DFT results

1. the aqueous equilibrium [Fe(H2O)6]³⁺ + CH3S⁻ ⇌ [Fe(CH3S)(H2O)5]²⁺ + H2O, ligand, in any protonation state: methanethiolate: r2SCAN-D4/SMD//B3LYP-D4 with 12 explicit outer waters (remark: the same calculation in ωB97M-V/SMD missed its lab check; the method's mean absolute error on like measurements is 1.9 log units; a structure keeps a stray imaginary mode; a ligand is largely a radical, so the oxidation state is only formal) log K for binding at 25 °C 11.8
2. formation of [Pd(C5H7O2)(H2O)2]⁺ from [Pd(H2O)4]²⁺ and C5H7O2⁻ with release of 2 H2O in aqueous solution, ligand, in any protonation state: acetylacetonate: LC-ωPBE-D3(BJ)/SMD//B3LYP-D4 with no outer waters (remark: the same calculation in ωB97M-V/SMD missed its lab check; the method's mean absolute error on like measurements is 8.8 log units; a structure keeps a stray imaginary mode) log K for binding at 25 °C 28.1
3. the aqueous equilibrium [La(H2O)9]³⁺ + Cl⁻ ⇌ [LaCl(H2O)7]²⁺ + 2 H2O: ωB97M-V/SMD//B3LYP-D4 with 12 explicit outer waters (remark: this method missed its lab check; the method's mean absolute error on like measurements is 1.8 log units; a species may have a lower form) log K for binding at 25 °C -3.0, ΔG° of reaction at 25 °C 17.2 kJ mol⁻¹
4. formation of [MoCl6]⁻ from [MoCl5(H2O)] and Cl⁻ in water with release of H2O: r2SCAN-D4/SMD//B3LYP-D4 with no outer waters (remark: the same calculation in ωB97M-V/SMD missed its lab check; the method's mean absolute error on like measurements is 8.8 log units) log K for binding at 25 °C 11.6
5. the aqueous equilibrium [Fe(H2O)6]³⁺ + C4H5NO4²⁻ ⇌ [Fe(C4H5NO4)(H2O)3]⁺ + 3 H2O, ligand, in any protonation state: L-aspartate: ωB97M-V/SMD//B3LYP-D4 with 12 explicit outer waters (remark: this method missed its lab check; the method's mean absolute error on like measurements is 1.8 log units) log K for binding at 25 °C 14.6, ΔG° of reaction at 25 °C -83.3 kJ mol⁻¹
6. reaction [Ba(H2O)9]²⁺ + Cl⁻ ⇌ [BaCl(H2O)7]⁺ + 2 H2O in aqueous solution: LC-ωPBE-D3(BJ)/SMD//B3LYP-D4 with no outer waters (remark: the same calculation in ωB97M-V/SMD missed its lab check; the method's mean absolute error on like measurements is 8.8 log units) log K for binding at 25 °C 5.0
7. the aqueous equilibrium [Co(H2O)6]³⁺ + C2H3N3 ⇌ [Co(C2H3N3)(H2O)5]³⁺ + H2O, ligand, in any protonation state: 1,2,4-triazole: PBE0-D3(BJ)/SMD//B3LYP-D4 with no outer waters (remark: the same calculation in ωB97M-V/SMD missed its lab check; the method's mean absolute error on like measurements is 8.8 log units) log K for binding at 25 °C 8.4
8. formation of [ScF4(H2O)2]⁻ from [ScF3(H2O)3] and F⁻ in water with release of H2O: PBE0-D3(BJ)/SMD//B3LYP-D4 with 12 explicit outer waters (remark: the same calculation in ωB97M-V/SMD missed its lab check; the method's mean absolute error on like measurements is 2.2 log units) log K for binding at 25 °C 4.8
9. aqueous equilibrium [Ce(H2O)9]⁴⁺ + C2H6O7P2²⁻ ⇌ [Ce(C2H6O7P2)(H2O)7]²⁺ + 2 H2O, ligand, in any protonation state: 1-hydroxyethane-1,1-diphosphonate: ωB97M-V/C-PCM//B3LYP-D4 with no outer waters (remark: the same calculation in ωB97M-V/SMD missed its lab check) log K for binding at 25 °C 48.8
10. ligand exchange reaction [SnCl3(H2O)3]⁺ + Cl⁻ → [SnCl4(H2O)2] + H2O in water: ωB97M-V/SMD//B3LYP-D4 with no outer waters (remark: this method missed its lab check; the method's mean absolute error on like measurements is 8.1 log units) log K for binding at 25 °C 13.2, ΔG° of reaction at 25 °C -75.5 kJ mol⁻¹
11. the aqueous equilibrium [Ga(H2O)6]³⁺ + H2PO4⁻ ⇌ [Ga(H2PO4)(H2O)5]²⁺ + H2O, ligand, in any protonation state: phosphate: ωB97M-V/C-PCM//B3LYP-D4 with no outer waters (remark: the same calculation in ωB97M-V/SMD missed its lab check) log K for binding at 25 °C 19.2
12. the aqueous equilibrium [Cu(H2O)6]²⁺ + P2O7⁴⁻ ⇌ [Cu(P2O7)(H2O)4]²⁻ + 2 H2O, ligand, in any protonation state: pyrophosphate: ωB97M-V/SMD//B3LYP-D4 with no outer waters (remark: this method missed its lab check; the method's mean absolute error on like measurements is 8.1 log units) log K for binding at 25 °C 31.6, ΔG° of reaction at 25 °C -180.4 kJ mol⁻¹
13. reaction [Bi(NH3)(H2O)7]³⁺ + NH3 ⇌ [Bi(NH3)2(H2O)6]³⁺ + H2O in aqueous solution: PBE0-D3(BJ)/SMD//B3LYP-D4 with 12 explicit outer waters (remark: the same calculation in ωB97M-V/SMD missed its lab check; the method's mean absolute error on like measurements is 2.2 log units) log K for binding at 25 °C 2.9
14. the aqueous equilibrium [Bi(H2O)8]³⁺ + F⁻ ⇌ [BiF(H2O)7]²⁺ + H2O: ωB97M-V/SMD//B3LYP-D4 with 12 explicit outer waters plus a DLPNO-CCSD(T) correction found without them (remark: the same calculation in ωB97M-V/SMD missed its lab check; the method's mean absolute error on like measurements is 2.3 log units) log K for binding at 25 °C 6.8
15. aqueous-phase reaction [Ru(H2O)6]²⁺ + C2H8N2 → [Ru(C2H8N2)(H2O)4]²⁺ + 2 H2O, ligand, in any protonation state: ethylenediamine: ωB97M-V/SMD//B3LYP-D4 with 12 explicit outer waters plus a DLPNO-CCSD(T) correction found without them (remark: the same calculation in ωB97M-V/SMD missed its lab check; the method's mean absolute error on like measurements is 2.3 log units; a structure keeps a stray imaginary mode) log K for binding at 25 °C 20.7
16. the aqueous equilibrium [AlF2(H2O)4]⁺ + F⁻ ⇌ [AlF3(H2O)3] + H2O: PBE0-D3(BJ)/SMD//B3LYP-D4 with no outer waters (remark: the same calculation in ωB97M-V/SMD missed its lab check; the method's mean absolute error on like measurements is 8.8 log units) log K for binding at 25 °C 19.3
17. reaction [In(C3H4N2)(H2O)5]³⁺ + C3H4N2 ⇌ [In(C3H4N2)2(H2O)4]³⁺ + H2O in aqueous solution, ligand, in any protonation state: pyrazole: r2SCAN-D4/SMD//B3LYP-D4 with 12 explicit outer waters (remark: the same calculation in ωB97M-V/SMD missed its lab check; the method's mean absolute error on like measurements is 1.9 log units) log K for binding at 25 °C 1.9
18. aqueous ligand exchange [In(H2O)6]³⁺ + C3H5NO2S²⁻ → [In(C3H5NO2S)(H2O)4]⁺ + 2 H2O, ligand, in any protonation state: L-cysteinate: r2SCAN-D4/SMD//B3LYP-D4 with no outer waters (remark: the same calculation in ωB97M-V/SMD missed its lab check; the method's mean absolute error on like measurements is 8.8 log units) log K for binding at 25 °C 39.3
19. the aqueous equilibrium [Ni(H2O)6]²⁺ + C5H10NO2S⁻ ⇌ [Ni(C5H10NO2S)(H2O)3]⁺ + 3 H2O, ligand, in any protonation state: L-methioninate: r2SCAN-D4/SMD//B3LYP-D4 with 12 explicit outer waters (remark: the same calculation in ωB97M-V/SMD missed its lab check; the method's mean absolute error on like measurements is 1.9 log units) log K for binding at 25 °C 11.2
20. aqueous equilibrium [LaCl(H2O)7]²⁺ + Cl⁻ ⇌ [LaCl2(H2O)7]⁺: ωB97M-V/SMD//B3LYP-D4 with 12 explicit outer waters (remark: this method missed its lab check; the method's mean absolute error on like measurements is 1.8 log units; a species may have a lower form; a species often fell apart among outer waters) log K for binding at 25 °C -4.0, ΔG° of reaction at 25 °C 22.7 kJ mol⁻¹
21. the aqueous equilibrium [Al(C2O4)2(H2O)2]⁻ + C2O4²⁻ ⇌ [Al(C2O4)3]³⁻ + 2 H2O, ligand, in any protonation state: oxalate: r2SCAN-D4/SMD//B3LYP-D4 with no outer waters (remark: the same calculation in ωB97M-V/SMD missed its lab check; the method's mean absolute error on like measurements is 8.8 log units) log K for binding at 25 °C 14.9
22. CH5N binding to [Zn(H2O)6]²⁺ in water (giving [Zn(CH5N)(H2O)5]²⁺ + H2O), ligand, in any protonation state: methylamine: PBE0-D3(BJ)/SMD//B3LYP-D4 with no outer waters (remark: the same calculation in ωB97M-V/SMD missed its lab check; the method's mean absolute error on like measurements is 8.8 log units) log K for binding at 25 °C 4.0
23. the aqueous equilibrium [Cu(H2O)4]⁺ + C3H6NO2⁻ ⇌ [Cu(C3H6NO2)(H2O)] + 3 H2O, ligand, in any protonation state: β-alaninate: ωB97M-V/C-PCM//B3LYP-D4 with no outer waters (remark: the same calculation in ωB97M-V/SMD missed its lab check) log K for binding at 25 °C 12.6
24. the aqueous equilibrium [Ce(H2O)9]⁴⁺ + NH3 ⇌ [Ce(NH3)(H2O)8]⁴⁺ + H2O: r2SCAN-D4/SMD//B3LYP-D4 with no outer waters (remark: the same calculation in ωB97M-V/SMD missed its lab check; the method's mean absolute error on like measurements is 8.8 log units) log K for binding at 25 °C 2.9
25. the aqueous equilibrium [Al(H2O)6]³⁺ + NCS⁻ ⇌ [Al(NCS)(H2O)5]²⁺ + H2O, ligand, in any protonation state: thiocyanate: LC-ωPBE-D3(BJ)/SMD//B3LYP-D4 with no outer waters (remark: the same calculation in ωB97M-V/SMD missed its lab check; the method's mean absolute error on like measurements is 8.8 log units) log K for binding at 25 °C 8.2
26. [Ce(C2H3O2)(H2O)7]²⁺ + C2H3O2⁻ = [Ce(C2H3O2)2(H2O)6]⁺ + H2O (aqueous), ligand, in any protonation state: acetate: ωB97M-V/C-PCM//B3LYP-D4 with no outer waters (remark: the same calculation in ωB97M-V/SMD missed its lab check) log K for binding at 25 °C 12.4
27. reaction [Cu(C3H4N2)(OH)] + C3H3N2⁻ ⇌ [Cu(C3H3N2)2]⁻ + H2O in aqueous solution, ligand, in any protonation state: imidazole: ωB97M-V/C-PCM//B3LYP-D4 with no outer waters (remark: the same calculation in ωB97M-V/SMD missed its lab check) log K for binding at 25 °C 9.4
28. the aqueous equilibrium [Ni(H2O)6]²⁺ + C5H7O2⁻ ⇌ [Ni(C5H7O2)(H2O)4]⁺ + 2 H2O, ligand, in any protonation state: acetylacetonate: ωB97M-V/SMD//B3LYP-D4 with 12 explicit outer waters (remark: this method missed its lab check; the method's mean absolute error on like measurements is 1.8 log units) log K for binding at 25 °C 9.8, ΔG° of reaction at 25 °C -56.0 kJ mol⁻¹
29. aqueous equilibrium [Ru(H2O)6]³⁺ + C6H5O7³⁻ ⇌ [Ru(C6H5O7)(H2O)3] + 3 H2O, ligand, in any protonation state: citrate: ωB97M-V/SMD//B3LYP-D4 with 12 explicit outer waters (remark: this method missed its lab check; the method's mean absolute error on like measurements is 1.8 log units) log K for binding at 25 °C 20.2, ΔG° of reaction at 25 °C -115.3 kJ mol⁻¹
30. the aqueous equilibrium [Cu(H2O)6]²⁺ + C4H4O5²⁻ ⇌ [Cu(C4H4O5)(H2O)5] + H2O, ligand, in any protonation state: L-malate: PBE0-D3(BJ)/SMD//B3LYP-D4 with no outer waters (remark: the same calculation in ωB97M-V/SMD missed its lab check; the method's mean absolute error on like measurements is 8.8 log units) log K for binding at 25 °C 14.3
31. [Cr(H2O)6]^3+ + CH2N5^- <=> [Cr(CH3N5)(OH)(H2O)4]^2+ + H2O (aqueous), ligand, in any protonation state: 5-aminotetrazolate: PBE0-D3(BJ)/SMD//B3LYP-D4 with no outer waters (remark: the same calculation in ωB97M-V/SMD missed its lab check; the method's mean absolute error on like measurements is 8.8 log units) log K for binding at 25 °C 18.1
32. the aqueous equilibrium [Pt(H2O)4]²⁺ + C3H2O4²⁻ ⇌ [Pt(C3H2O4)(H2O)2] + 2 H2O, ligand, in any protonation state: malonate: ωB97M-V/C-PCM//B3LYP-D4 with no outer waters (remark: the same calculation in ωB97M-V/SMD missed its lab check; a structure keeps a stray imaginary mode) log K for binding at 25 °C 38.5